Calculated properties

| Compound | Method | Minimum bond length from adsorbed-species aluminum to surface copper [Å] | Longest intra-adsorbate Al-C bond length [Å] |
|---|---|---|---|
| Al(CH<sub>3</sub>)<sub>3</sub>/Cu(111) | rev-vdW-DF2 | 2.71 | 2.01 |